With PET-OMAD-S (machine-learned potential), we obtain for half-Heusler LiCdP (space group F-43m) (remark: without LO-TO splitting) a highest-frequency Γ mode without LO–TO splitting of 289 1/cm.